Formula & Symmetry & Case & Theory & Remark & Result \\
\hline
Al at the [1-10] Σ19 (331) symmetric tilt GB in fcc Cu & - & boundary loaded with 0.9 solute atoms per nm² & DFT-r2SCAN & this method missed its lab check & E_seg at the most stable site (reference: most stable site in bulk Cu, negative = bound) -0.12 eV \\
trigonal Ta2N (ditantalum nitride) & P-3m1, No. 164 & isolated 2.94 nm thick (0001) slab, slab of 18 atomic planes cleaved to leave Ta 1.26 Å above the underlying N plane on each face, conduction along [11-20] at 300 K & DFT-r2SCAN & not checked against measurements & G_ball/W (ΔEF = -0.2 eV) 19.4 G₀/nm; G_ball/W (ΔEF = -0.1 eV) 19.4 G₀/nm; G_ball/W (ΔEF = +0.1 eV) 21.4 G₀/nm; G_ball/W (ΔEF = +0.2 eV) 22.3 G₀/nm \\
4H-SiC & P63mc & S on C's site next to vanadium (V, which isn't a vacancy) on Si's site, 4H polytype, charge 0, spin 3/2, on the quasi-cubic site of C and the quasi-cubic site of Si, about Cs symmetry, nucleus: Si with 4 C at 1.83 to 1.93 Å, 2.68 Å from the atom with the most spin & r²SCAN on HSE06 geometries & the isotropic part lacks core polarization & ²⁹Si isotropic hyperfine coupling constant -8.81 MHz; silicon-29 dipolar hyperfine coupling constant (A∥ − A_iso)/2 -0.63 MHz \\
amorphous InGaZnO4 of low density (5.53 g/cm³) & - & Ga atom (bonded to 4 O; 3.96 Å from the defect) at an O vacancy holding two H (charge 0; as two H on metals; the missing O was bonded to 3 In and 1 Ga; nearest metals Ga at 1.9 Å, In at 2.3 Å, In at 2.4 Å, In at 2.8 Å and Zn at 3.3 Å) & DFT-r2SCAN & such values missed their lab check; a learned potential made the glass; includes a lasting rearrangement of the glass & C_Q(⁷¹Ga) 10.9 MHz; quadrupolar asymmetry 0.78 \\
first intermediate in the aqueous cleavage of the Ge-O bond of Ge(GeH3)(OH)2-OGeH3 (a cluster model of germanium's native oxide) by H2O2 (keeping its O-O bond) & - & 3 further explicit waters, etchant at 1 mol/L, associative path; at this point: adduct & B3LYP-D4/C-PCM & - & Ge-O bond distance (bond to the leaving group) 1.828 Å \\
the first transition state in the aqueous cleavage of the Si-O bond of SiH(GeH3)2-OH (a cluster model of SiGe) by F⁻ & - & 3 further explicit waters, etchant at 1 mol/L, associative path; at this point: Si-F forms & B3LYP-D4/C-PCM & - & Si-O bond distance (bond to the leaving group) 1.683 Å; imaginary frequency (absolute value) 117 1/cm; incipient Si–F bond length 2.154 Å; entering group–reaction centre–leaving group angle 82 degrees \\
BaZrO3 perovskite with 1 W on Zr sites and 1 barium vacancy per 8 f.u. & - & lowest-energy arrangement found, stress-free relaxation, SG R3m, pseudocubic axes chosen so a ≤ b ≤ c, single domain at 0 K with strain fixed & DFT-PBEsol & the same calculation in r2SCAN+rVV10 missed its lab check & orientationally averaged static dielectric constant 49.5; static relative permittivity along the a axis 49.5; zero-frequency dielectric constant for E ∥ b 49.5; static dielectric tensor component εcc 49.5 \\
diamond (carbon) & - & complex of substitutional beryllium and substitutional silicon (BeC–SiC), charge -1, spin 1/2, about C3v symmetry, nucleus: C with 3 C at 1.51 to 1.53 Å and 1 Be at 1.61 Å, 2.51 Å from the atom with the most spin, mean of 3 alike & DFT-HSE06 & - & A(¹³C) principal value (smallest in magnitude) 11.2 MHz; principal ¹³C hyperfine coupling constant of intermediate magnitude 11.7 MHz; principal ¹³C hyperfine coupling constant of largest magnitude 34.4 MHz; core polarisation term of the ¹³C isotropic HFCC -7.77 MHz \\
reaction of HF with Si(OH)3–Ge(GeH3)3 (model compound for SiGe) that cleaves the Si–Ge linkage in aqueous solution & - & associative pathway, 3 additional explicit waters, etchant concentration 1 mol/L & PBE0-D3(BJ)/SMD//B3LYP-D4 & this method missed its lab check & G(product complex) − G(separated reactants) at 25 °C -76.7 kJ/mol \\
periclase (magnesia) & - & substitutional sulfur on the oxygen site (SO), charge +3, spin 1/2, about C1 symmetry, nucleus: O with 6 Mg at 2.09 to 2.18 Å, 3.14 Å from the atom with the most spin & r²SCAN on HSE06 geometries & this charge is never the stable one & eQV_zz/h at the ¹⁷O nucleus 1.07 MHz; site spin magnetisation (Voronoi-cell integration) 0.024 electrons \\
reactant complex of the gas-phase oxidative addition Ru(PhEt) + HBr → RuH(PhEt)Br & - & triplet; PhEt: ethylbenzene & ωB97X-D3(BJ) (ωB97X-V for some structures) & - & entropy difference ΔS vs. free reactants (298 K, 1 bar) -123.3 J/(mol K) \\
CH2NH* fragmentation step giving CH2* + NH* on a RuAl(110) slab with an Al/Ru mixed termination & - & - & rev-vdW-DF2 & not checked against measurements & reaction energy at infinite separation of the adsorbed species -0.40 eV \\
Al2O3 film on the Si(001) substrate & - & O atom (bonded to 3 Al at 1.87 to 1.90 Å; 5.0 Å from the defect's centre; 4.5 Å into the amorphous Al2O3 from the other interface) at an O vacancy (charge +2; 6.7 Å into the amorphous Al2O3 from the interface) in a stack & HSE06 ΔSCF & atoms' shifts narrowly missed their lab check; one small model of the interface; includes a wider rearrangement of the stack; atoms move off their sites & ΔBE(O 1s) vs. the interior mean of defect-free amorphous Al2O3 0.83 eV \\
hydroxyl-covered (0001) face of alpha-Al2O3 bearing 15.3 bridged OH groups per square nanometre & - & C atom (in a molecule with no bond to the surface; bonded to 2 H, C and S) of intact adsorbed HexSH, adsorbate coverage of 0.73 per nm² & r²SCAN+rVV10 & - & C-H bond distance 1.09 Å; C–C bond length 1.53 Å; C-S bond distance 1.83 Å; height z (z = 0 at the top heavy atom of the adsorbate-free surface) 3.2 Å \\
interstitial B at the coincidence interface of B20 CoSi(001) with Ta-terminated WC-type TaN(0001) & - & most stable interstitial site, one solute atom per 1.54 nm², matched at 8:21 surface cells, rotated by 0°, TaN strained by -0.5% and -1.5% & DFT-r2SCAN & not checked against measurements; an idealized interface, with no sites tried inside the TaN; r2SCAN probably overstates its magnetism; the host has moments that may be an artifact; the interface was relaxed in a higher electronic state & energy change on segregation from an interstitial site in bulk CoSi (negative if energetically favourable) -2.75 eV \\
fluorinated (-111) facet of m-HfO2 carrying 18.3 F per nm² & - & one impact of a neutral 50 eV Ne atom, normal incidence, b(F) = 1.14 Å and b(Hf) = 1.30 Å, with F 1.0 Å above and Hf 0.5 Å below the top, Ts = 0 K, taken at maximum projectile force & PBEsol on r²SCAN geometries & not checked against measurements; one trajectory, not a mean & potential energy relative to the slab at rest and the projectile at infinity 21.95 eV \\
AlAs (F-43m) with 6.25% of the As atoms replaced by S (1.4×10²¹ cm⁻³) & - & regularly spaced neutral dopants, constrained to the pristine r2SCAN cell, no SO coupling & HSE06 on r²SCAN geometries & not checked against measurements & dopant-induced shift of the lowest CBM sublevel -0.226 eV; fraction of conduction-band-edge spectral weight in the lowest of the split levels 31 %; doping-induced shift of the second-lowest level of the split conduction band edge -0.057 eV; spectral weight of the second-lowest level of the split conduction band edge 67 % \\
hydrogen-passivated Ge(100)-2×1 surface with one hydrogen atom on each dimer atom & - & etch step (*Ge)2GeH2 + H(g) → (*Ge)GeH3 + *Ge• (H• breaking the Ge-Ge back bond; once the site has reacted with 1 H2), 1.28 nm² surface cell & r²SCAN+rVV10 & not checked against measurements & reaction energy ΔEr (product relative to isolated reactants) -1.08 eV \\
rutile TiO2 & P42/mnm & Cr on Ti's site, net spin 2 μB at charge 0 and 3 μB at charge -1 & DFT-HSE06 & depends on the cell's size & (-/0) defect level above the top of the valence band 1.00 eV; (-/0) defect level below the bottom of the conduction band 2.42 eV \\
ZnTe (F-43m) with P on 6.25% of the Te sites (1.1×10²¹ cm⁻³) & - & periodic array of neutral dopants, at the undoped r2SCAN+rVV10 lattice, no spin-orbit coupling & LAK on r²SCAN geometries & not checked against measurements & VBM shift upon doping, with host-core alignment 0.074 eV; Bloch character retained by the valence band edge 97 %; VBM weight on P 5.2 %; dopant-induced CB edge shift (host-core reference) 0.017 eV; remaining spectral weight at the bottom of the conduction band 99 %; percentage contribution of phosphorus to the conduction band minimum (CBM) 3.4 % \\
step RhF6* + Al* → RhF5* + AlF* on Rh(111) with a preadsorbed Al coverage of 11.9 nm⁻² & - & surface cell area 1.01 nm² & optB88-vdW//rev-vdW-DF2 & the same calculation in rev-vdW-DF2 missed its lab check on clean surfaces' barriers; the search may have missed a lower arrangement of the layer; the saddle is mainly another motion than the bond's breaking; further bonds break past the saddle & transition-state energy relative to that on the clean surface, both referenced to the gas phase -3.90 eV \\
Rh in place of one Ti atom 0.6 Å below the Si/Ti-terminated C54-TiSi2(131) surface & - & axes a < b < c & rev-vdW-DF2 & this method missed its lab check on pure metals & substitutional formation energy E_form (Rh supplied by solid rhodium, Ti removed to solid titanium) -0.30 eV; energy of segregation from the corresponding site 4.6 Å deep to this site (negative if favorable) -0.70 eV \\
amorphous indium gallium zinc oxide with an atomic ratio of In:Ga:Zn = 1:4:1 & - & O atom (bonded to 1 In, 2 Ga and 1 Zn; to 1 In, 1 Ga and 1 Zn without the defect; 2.89 Å from the defect) at an O vacancy holding one H (charge -1; as H on metal; the missing O was bonded to 1 In, 1 Ga and 2 Zn; nearest metals Zn at 1.9 Å, Zn at 2.0 Å, Ga at 2.2 Å, In at 2.2 Å and Ga at 3.4 Å) & HSE06 on r²SCAN geometries & such values missed their lab check; a learned potential made the glass; metals trap two of the electrons, and in HSE06 such forms are almost never as stable as charge +1; includes a lasting rearrangement of the glass & NQCC C_Q for ¹⁷O 3.11 MHz \\
zinc-blende SiGe & F-43m & Ga on Si's site next to interstitial H, an ordered alloy, charge -1, spin 1/2, about Cs symmetry & DD-PBE0 on HSE06 geometries & this charge is never the stable one; probably depends on the cell's size & sum of Ga atomic spin populations 0.01 electrons; sum of Ge atomic spin populations 0.36 electrons; sum of H atomic spin populations 0.05 electrons; sum of Si atomic spin populations 0.58 electrons \\